Calculated properties

r2SCAN+rVV10 predicts that the reaction [C6H6N]* + HfCpCl3 → Cl* + [C6H6N]Hf(C5H5)Cl2 (HfCpCl3 = trichloro(cyclopentadienyl)hafnium) at a full inhibitor layer of aniline (bound by aniline + OH* → C6H6N* + H2O; 4.2 per nm²) on amorphous HfO2 with 6.7 OH per nm² (1.19 nm² cell) (remark: not checked against measurements; one patch of a glass that a learned potential made) has a TS energy relative to separated reactants of 0.75 eV, an activation barrier from the adsorbed state of 1.35 eV, a ΔE_rxn (separated reactants → adsorbed products) of -0.76 eV and a reaction energy to the fully separated products, referenced to the separated reactants of 0.08 eV.
optB88-vdW//r2SCAN+rVV10 gives the reaction [C2H3O2]* + WF6 → F* + [C2H3O2]WF5* at a full inhibitor layer of acetic acid (bound by AcOH → C2H3O2* + ½ H2; 7.4 per nm²) on bare W(110) surface (1.48 nm² cell) (remark: not checked against measurements; a higher saddle may lie on the way; its electronic state is in doubt) a TS energy relative to separated reactants of 2.33 eV.
r2SCAN+rVV10 gives the reaction TiBr4 → TiBr3* + Br* at a full inhibitor layer of butanethiol (bound by BuSH → C4H9S* + ½ H2; 6.1 per nm²) on bare Cu(111) surface (1.48 nm² cell) (remark: not checked against measurements; an inhibitor lifts off the surface, over an unknown barrier; includes a rearrangement of the surface; the inhibitors move aside, over an unknown barrier; the top may be a constrained point on the way into the layer) a TS energy relative to separated reactants of 1.34 eV and an inhibitor-induced shift in transition-state energy (inhibited minus uninhibited surface, each at its best site) of 3.18 eV.
rev-vdW-DF2//r2SCAN+rVV10 predicts that the reaction [C2H5S]* + MoCl5 → Cl* + [C2H5S]MoCl4* at a full inhibitor layer of diethyl disulfide (bound by Et2S2 → 2 C2H5S*; 2.8 per nm²), less one molecule per cell, on bare (100) face of TiN (1.78 nm² cell) (remark: not checked against measurements; from a constrained structure, not a true saddle) has a TS energy relative to separated reactants of -3.00 eV.